Zn2Ti3O8 (0001) (space group R-3m, no. 166), d_slab = 14.1 Å by DFT-PBEsol => specific surface energy 0.30 J m⁻²
Mg3Au (0001) (space group P63/mmc, no. 194), d_slab = 12.7 Å by revPBE+D3(BJ) (remark: doubtful: it includes the strain energy of another functional's geometry) => specific surface energy 1.43 J m⁻²
Nb (001), d_slab = 4.9 Å by DFT (LDA) => specific surface energy 2.58 J m⁻² [experimental value: Nb (Im-3m): mean surface energy 2.1 J/m² (high temperature, printed temperature unit doubtful)]
RhCo2 (10-10) (space group P-3m1, no. 164), d_slab = 9.0 Å by DFT-PBEsol (remark: doubtful: it includes the strain energy of another functional's geometry) => specific surface energy 2.90 J m⁻²
ordered Ge0.5Si0.5O2 (100) (space group Pmn21, no. 31), d_slab = 8.3 Å by DFT-PBE (remark: doubtful: it includes the strain energy of another functional's geometry) => specific surface energy 1.90 J m⁻²
zinc-blende GaAs (space group F-43m), (110) surface, 10.0 Å film by PBEsol+D3 (remark: doubtful: it includes the strain energy of another functional's geometry) => specific surface energy 0.83 J m⁻² [experimental value: surface energy 0.76 J/m² ((110) face, fracture surface energy)]
Pt6STe5 (010) (space group Cm, no. 8), d_slab = 17.5 Å by DFT-PBE (remark: doubtful: it includes the strain energy of another functional's geometry) => specific surface energy 0.89 J m⁻²
MoAl5 (10-10) (space group P6322, no. 182), d_slab = 12.7 Å by DFT-r2SCAN (remark: doubtful: it includes the strain energy of another functional's geometry) => specific surface energy 2.10 J m⁻²
wakefieldite (YVO4), (110) facet, d_slab = 10.1 Å by DFT-PBEsol => specific surface energy 0.81 J m⁻²
PtCuSn2 (10-10) (space group P-3m1, no. 164), d_slab = 7.0 Å by RPBE (remark: doubtful: it includes the strain energy of another functional's geometry) => specific surface energy 0.81 J m⁻²
WMoGeSi3 (space group Amm2), (010) surface, 9.1 Å film by RPBE (remark: doubtful: it includes the strain energy of another functional's geometry) => specific surface energy 1.94 J m⁻²
HfZrTiN3 (space group Imm2), (010) surface, 9.0 Å film by DFT-PBEsol (remark: doubtful: it includes the strain energy of another functional's geometry) => specific surface energy 1.64 J m⁻²
hexagonal close-packed Pb (0001), d_slab = 8.7 Å by optB88-vdW => specific surface energy 0.50 J m⁻² [experimental value: Pb (fcc, Fm-3m): mean surface energy 0.61 J/m² (value for 0 K)]
Au2Cu (space group P-3m1), (0001) surface, 6.6 Å film by DFT-PBE (remark: doubtful: it includes the strain energy of another functional's geometry) => specific surface energy 0.51 J m⁻²
NaBiS2 (11-20) (space group R-3m, no. 166), d_slab = 16.3 Å by DFT-r2SCAN => specific surface energy 0.48 J m⁻²
pseudobrookite MgTi2O5 (001), d_slab = 5.0 Å by SevenNet-0 (machine-learned potential) => specific surface energy 1.06 J m⁻²
TiIrSi2 (space group P21/m), (001) surface, 18.1 Å film by DFT-PBEsol => specific surface energy 2.10 J m⁻²
MgTiNi2Bi2 (11-20) (space group R3m, no. 160), d_slab = 6.4 Å by DFT-PBEsol => specific surface energy 1.21 J m⁻²
Pt2Al3 (10-10) (space group P-3m1, no. 164), d_slab = 3.7 Å by DFT-PBEsol (remark: doubtful: it includes the strain energy of another functional's geometry) => specific surface energy 2.13 J m⁻²
Ni2Ge (space group Pnma), (001) surface, 14.5 Å film by PET-OMat-S (machine-learned potential) => specific surface energy 1.62 J m⁻²
NiAuSn8 (010) (space group C222, no. 21), d_slab = 5.7 Å by DFT (LDA) => specific surface energy 0.43 J m⁻²
Co3Fe (111) (space group Pm-3m, no. 221), d_slab = 6.0 Å by DFT-PBE (remark: doubtful: it includes the strain energy of another functional's geometry) => specific surface energy 2.14 J m⁻²
Th2Ga (101) (space group I4/mcm, no. 140), d_slab = 9.1 Å by PET-MAD-S 1.6 (machine-learned potential) => specific surface energy 1.27 J m⁻²
AuCuSn2 (10-10) (space group P-3m1, no. 164), d_slab = 11.0 Å by DFT-PBEsol => specific surface energy 0.84 J m⁻²